First-principles data

dielectric-dependent range-separated hybrid r2SCAN gives Si_Se in free-standing monolayer 1T-PtSe2 a thermodynamically stable charge state with the Fermi level at mid-gap of 0.00 e, a maximum stable charge state of 1 e and a lowest thermodynamically stable charge state of -1 e.

scalar-relativistic MP2 gives an isolated pair of neutral Fe and Ni atoms (lowest electronic state found, relative to the separate atoms) (remark: not checked against measurements; less sure, as one determinant describes the pair poorly) a pair interaction energy at an interatomic distance of 0.5 Å of 1157.1 eV, a pair interaction energy at an interatomic distance of 1.6 Å of 0.660 eV and a pair interaction energy at an interatomic distance of 1.8 Å of 0.637 eV.

B3LYP-D4/C-PCM with no outer waters gives [AgCl(H2O)2](aq) (distorted T-shaped, singlet) a r(O–H) for the most positive H of 0.971 Å, a zero-point vibrational energy of 124.3 kJ mol⁻¹ and a CN of Ag of 3.

scalar-relativistic LDA predicts that the phosphorus–tin neutral-atom pair in isolation (lowest electronic state found, relative to the separate atoms) (remark: not checked against measurements) has a pair interaction energy at an interatomic distance of 0.25 Å of 7982.1 eV, a pair interaction energy at an interatomic distance of 0.3 Å of 5320.4 eV, a pair interaction energy at an interatomic distance of 0.35 Å of 3680.5 eV, a pair interaction energy at an interatomic distance of 0.4 Å of 2584.5 eV, a pair interaction energy at an interatomic distance of 0.45 Å of 1863.1 eV and a pair interaction energy at an interatomic distance of 0.5 Å of 1378.5 eV.

r2SCAN+rVV10 gives the reaction P-O + HF → P-F + H-O of one molecule with one P-O bond in borophosphosilicate glass (Si28B6P4O75, B:P:Si = 3:2:14) (at one 1.56 Å bond picked as typical, with the attacked P bonded to 4 O, and the leaving O to 1 P and 1 Si at an angle of 151° to the bond) (remark: the glass is a bond-switching model) a computed electronic gap of the cell at k = 0 before the gas molecule enters of 5.78 eV, a computed reactant-state energy gap of the cell at the Gamma point (molecule alongside) of 5.78 eV and a computed product-state energy gap of the cell at the Gamma point of 5.78 eV.

ωB97M-V/C-PCM//B3LYP-D4 gives Ge-Si bond breaking by HCl(aq) in SiGe modeled as a Ge(SiH3)(OH)2-SiH3 cluster (3 further explicit waters, etchant at 1 mol/L, its parts already together, direct path with no adduct) (remark: this method missed its lab check) a relative Gibbs energy of the pre-reactive complex (25 °C, separated reactants as zero) of 1.7 kJ mol⁻¹, a G(TS1) − G(separated reactants) for Ge-Cl formation and Ge-Si cleavage at 25 °C of 147.6 kJ mol⁻¹, a Gibbs free energy of the intermediate (bond cleaved, new group on the central atom) relative to the separated reactants at 25 °C of 149.3 kJ mol⁻¹ and a ΔG(separated reactants → product complex) at 25 °C of -34.2 kJ mol⁻¹.

optB88-vdW//rev-vdW-DF2 gives loss of one Br atom from adsorbed SiHBr to the surface, forming SiH* and Br*, on Si-terminated NbSi2(10-12) (remark: not checked against measurements) a ΔE_rxn (species adsorbed separately) of -0.62 eV.

HSE06 at r2SCAN's lattice predicts that interstitial B in alpha-quartz SiO2 (P3221) (charge +1, C1 symmetry, local vibrational mode: the 2nd highest of 3) (remark: its lab check passed, but had no case like this; the structure may be metastable in r2SCAN) has a harmonic vibrational frequency of 1358 1/cm.

scalar-relativistic r2SCAN predicts that the titanium–antimony neutral-atom pair in isolation (lowest electronic state found, classical scattering by the repulsive part of the potential, Ti striking Sb at rest, by laboratory energy) (remark: not checked against measurements) has a cross-section for nuclear stopping at an energy of 139 eV of 264 eV Å², a cross-section for nuclear stopping at an energy of 418 eV of 478 eV Å², a cross-section for nuclear stopping at an energy of 1393 eV of 818 eV Å² and a cross-section for nuclear stopping at an energy of 4179 eV of 1260 eV Å².

harmonic transition-state theory on optB88-vdW//rev-vdW-DF2 predicts that the elementary step Al(CH3)3* → Al(CH3)2* + CH3* on the Al/Sc termination of Al3Sc(111) in the presence of 10.3 preadsorbed Sc atoms/nm² (1.16 nm² cell) (remark: the same calculation in rev-vdW-DF2 missed its lab check on clean surfaces' barriers; the barrier may be too high, as the path starts above the reactants' lowest state; may be too fast, as any rise to the separated fragments isn't counted) has a reactive sticking coefficient at 300 °C (log10) of 0.0.

B2GP-PLYP-D3(BJ)//ωB97X-D3(BJ) gives dissociative ionization of gaseous SiClBr into SiCl + Br⁺ + 2 e⁻ by electron impact (remark: not checked against measurements) a 0 K thermochemical threshold energy of 15.37 eV.

HSE06 on r2SCAN geometries predicts that Se-doped β-Ga2O3 (C2/m, 2.78% of O sites substituted, 1.6×10²¹ cm⁻³) (periodic array of neutral dopants, site beside 3 Ga (1 of them tetrahedral), at the undoped r2SCAN lattice, no spin-orbit coupling) (remark: not checked against measurements) has an EV(doped) − EV(undoped) with the host cores aligned of -0.112 eV, a valence-band-edge spectral weight after doping of 77 %, a Se contribution to the valence band maximum of 1.3 %, an energy shift of the bottom of the conduction band on doping, with the cores of the host atoms lined up of 0.132 eV, an unfolded weight at the conduction band edge Ec of 96 % and a projection of the CBM state onto Se of 1.8 %.

transition-state theory on rev-vdW-DF2//r2SCAN+rVV10 predicts that the reaction Mo(MeCp)(CO)2(NO) → O* + C8H7MoNO2* (Mo(MeCp)(CO)2(NO) = dicarbonyl(methylcyclopentadienyl)(nitrosyl)molybdenum) at a full inhibitor layer of (dimethylamino)trimethylsilane (bound by SiMe3(NMe2) → SiC5H14N* + ½ H2; 2.0 per nm²) on bare Mo(110) (1.54 nm² cell, gas at 10 Pa) (remark: not checked against measurements; from a constrained structure, not a true saddle; the inhibitors move aside, over an unknown barrier; the rate leaves out the wait in a deeper state, so may be far too fast; the top may be a constrained point on the way into the layer; with estimated vibrations) has an Arrhenius activation energy of the reaction from the adsorbed state at 250 °C of 0.39 eV, a log k (base 10, k in s⁻¹) for the surface reaction from the adsorbed state at 250 °C of 8.3, a log10 of the reverse rate constant in s⁻¹ at 250 °C of -46.5 and a log10 of the reactive sticking coefficient at 250 °C of -6.6.

HSE06 ΔSCF gives an O atom (bonded to 2 Si at 1.62 to 1.64 Å with an angle of 132°; 3.4 Å from the defect's centre; 1.6 Å into the Si from the interface) at a Si dangling bond (backed by three Si, a model of the Pb1 centre) (charge 0; spin moment 1 μB; 1.1 Å into the Si from the interface) in a stack of SiO2 on Si(001) (model 3) (remark: atoms' shifts narrowly missed their lab check; one small model of the interface; the mean of any spin-split line) an O 1s core-level shift relative to the same atom in the defect-free structure of -0.05 eV.

ωB97M-V//ωB97X-D3(BJ) predicts that the gas-phase dissociation InMe3(PMe3) → InMe2(PMe3) + CH3 (remark: not checked against measurements) has a 0 K bond dissociation energy of 2.83 eV.

harmonic transition-state theory on r2SCAN+rVV10//rev-vdW-DF2 predicts that the reaction Si2H6* + Cl* → SiH3SiH2* + HCl* on Ni-terminated δ-Ni2Si(100) (axes b < a < c) (remark: the same calculation in rev-vdW-DF2 missed its lab check on barriers; a bond is so stretched that an adsorbate may be little more than its pieces) has a log10 of the reverse rate constant in s⁻¹ at 300 °C, per site at unit coverages of 8.8.

rev-vdW-DF2//r2SCAN+rVV10 predicts that AsH3 adsorbed on amorphous Si2N2O (1.7 NH2/nm², 3.4 OH/nm², 3.4 NH/nm²) (1.18 nm² cell) (remark: not checked against measurements; one patch of a glass that a learned potential made; the slab has a lower form) has a molecular E_ads, negative for exothermic adsorption of -0.26 eV.

r2SCAN meta-GGA predicts that a Si dangling bond (backed by three C) near the interface of Al2O3 on 4H-SiC(0001) (0.8 Å into the 4H-SiC from interface 1, the Si face, (0001), of 4H-SiC against Al2O3, total charge 0, reaction: Si• + HF → Si-F + H) (remark: one path at one site in one model; a route with other bond changes is lower; not checked against measurements) has an activation barrier in the forward direction of 0.88 eV and a reverse barrier of 0.76 eV.

B2GP-PLYP-D3(BJ)//ωB97X-D3(BJ) gives the gas-phase dissociation HfCl2(OMe)2 → HfCl2(OMe) + OCH3 (remark: not checked against measurements) a 0 K bond dissociation energy of 5.35 eV.

DFT (PBEsol) predicts that C at the Σ5 (001) twist grain boundary in fcc Ir (one solute atom per 0.74 nm²) (remark: only its sign in r2SCAN was checked against measurements) has a change in ideal work of separation per segregant atom, Rice-Wang thermodynamic model, segregant at its most favourable site on either fracture surface (negative if embrittling) of -1.77 eV.

a collision-limit estimate on r2SCAN-D4//PBE0-D3(BJ) gives the gas-phase reaction WCl4(OiPr)2 → WCl4(OiPr) + OiPr (remark: not checked against measurements) a common logarithm of an upper bound on the high-pressure-limit rate constant in s⁻¹ at 200 °C of -12.0, a common logarithm of an upper bound on the high-pressure-limit rate constant in s⁻¹ at 300 °C of -6.2 and a common logarithm of an upper bound on the high-pressure-limit rate constant in s⁻¹ at 400 °C of -2.1.

PW6B95-D3(BJ)//ωB97X-D3(BJ) predicts that the reactant complex of the gas-phase addition MoOF4 + N2H4 → Mo(NH2NH)(OH)F4 (singlet) (remark: not checked against measurements) has an enthalpy change from the free reactants at 298 K of -64.4 kJ mol⁻¹.

TASK gives N-decorated O vacancy near the interface of amorphous SiO2 on amorphous InGaZnO4 (interface model 2) (0.5 Å into the amorphous InGaZnO4 from interface 1) (remark: one site in one model; a metastable level in HSE06; the glass itself may hold the carrier; includes a wider rearrangement of the stack; the same calculation in HSE06 missed its lab check) a trap energy ET − EV for the +2/+1 transition, with respect to the a-InGaZnO4 valence band of 0.57 eV.

r2SCAN+rVV10 predicts that Au adatom on a free-standing h-BN monolayer with a 21.8° 5-7 grain boundary with N-N bonds (remark: this method missed its lab check) has an E_sheet + E_free atom − E_sheet+atom at the most stable site of 0.65 eV, an energy at the top of the pass-through barrier, relative to the atom far from the sheet of 3.12 eV, an energy at the most stable site relative to bulk Au of 3.17 eV, an energy change on moving one Au atom from the bulk to the transition state for crossing the sheet of 6.93 eV, a relative energy of the deepest site (zero: adatom on pristine sheet) of -0.11 eV and a transition-state energy for passing through the sheet, relative to an adatom on the pristine sheet of 3.66 eV.

ωB97X-D3(BJ) gives gaseous benzotriazole a zero-point vibrational energy (ZPVE) of 2.934 eV.

ωB97M(2)//PBE0-D3(BJ) predicts that the gas-phase reaction [NbF5]2 → 2 NbF5 (remark: not checked against measurements) has a dissociation enthalpy at 298 K of 97.3 kJ mol⁻¹.

rev-vdW-DF2//r2SCAN+rVV10 gives an inhibitor layer of pinacolborane (bound by HBpin → BC6H12O2* + ½ H2) on clean W(110) (1.48 nm² cell) (remark: r2SCAN+rVV10 missed its lab check on layers' densities and losses; its electronic state is in doubt; this form may be reached only by further steps) a coverage-dependent reaction energy per added molecule (2.7 to 3.4 molecules per nm²) of 3.34 eV.

RPBE//r2SCAN+rVV10 gives the reaction 1/2 H2(g) → H(surface) on initially clean Si(100)-p(2×2) with buckled dimers after adsorption of 10.2 H atoms per nm² (1.18 nm² cell) (remark: r2SCAN+rVV10 missed its lab check on metals; a rebuilt layer, which a real surface needn't reach) a ΔEr averaged over coverage from 0 to this value of -0.58 eV and a mean ΔE_rxn from 8.5 nm⁻² up to this coverage of 0.01 eV.

ωB97M-V/SMD//B3LYP-D4 gives the first transition state in the aqueous cleavage of the Si-O bond of Si(OH)3-OAl(OH)2(H2O) (a cluster model of a silicate of Al) by F⁻ (3 further explicit waters, etchant at 1 mol/L, associative path; at this point: Si-F forms) a WBI of the Si–O bond to the leaving group of 0.58, an IAO atomic charge at the Si centre of 1.92 e, an IAO atomic charge on the departing O atom of -0.89 e and a Wiberg index of the developing Si···F bond of 0.22.

r2SCAN-D4//ωB97X-D3(BJ) predicts that the gas-phase dissociative ionization e⁻ + ZrF4(SMe2) → ZrF3(SMe2)⁺ + F + 2 e⁻ (remark: not checked against measurements) has a 0 K thermochemical threshold energy of 12.52 eV.

transition-state theory on r2SCAN+rVV10 predicts that the reaction RuCp2 → C10H9Ru* + H* (by C-H scission, on the surface's metal atoms; RuCp2 = bis(cyclopentadienyl)ruthenium) at a full inhibitor layer of aniline (bound by aniline → C6H6N* + ½ H2; 4.5 per nm²) on bare TiN(100) (1.78 nm² cell, gas at 10 Pa) (remark: not checked against measurements; from a constrained structure, not a true saddle; with estimated vibrations) has a log10 of the reactive sticking coefficient at 250 °C of -34.7.

DFT (PBEsol) gives a rutile cell of 8 TiO2 formula units with 1 Ti replaced with Nd and 1 H inserted interstitially (lowest arrangement found, stress-free, space group P1, the ideal rutile cell's axes a ≤ b, single domain at 0 K and fixed strain) (remark: the same calculation in r2SCAN+rVV10 missed its lab check; the rutile cell is partly reconstructed; the cell is polar, so this may be a frozen ferroelectric's response; undoped rutile TiO2 comes out much too soft) a lowest principal value of the static dielectric constant κ of 19.0, a second-largest eigenvalue of the total (electronic + ionic) dielectric tensor of 53.4 and a highest principal value of the static permittivity tensor of 62.8.